Calculated properties

trigonal Mg2Ni2Nb2O9 [P-3c1]; PBE+U; formation enthalpy -2.60 eV per atom
tetragonal Nb3Ga2 [P4/mbm]; PW91; calculated band-gap energy 0.00 eV
orthorhombic W2MoO9 [Cmmm], +1.6% (100) biaxial strain; GGA-PBE (remark: doubtful); strain energy Es 10.34 meV per atom
tetragonal Rb2ClBr [P4/mmm], (001)-plane biaxial strain: +3%, cell clamped out of plane; HSE06@PBE; calculated minimum vertical band gap 5.152 eV
monoclinic In3Ga5P8 [Pm]; r²SCAN; orientationally averaged effective hole mass (harmonic average) 0.265 m_e
rhombohedral SrAl2ZrO6 [R32]; GGA-PBEsol; calculated band-gap energy 3.58 eV
GaAlB2N4 [P-6m2]; rev-vdW-DF2; formation enthalpy -0.25 eV per atom
Zr8Mo4CN3 [P-3m1]; PET-OMAD-S (machine-learned potential); lowest optical-branch frequency at the BZ center (negative for an imaginary mode) -73.88 1/cm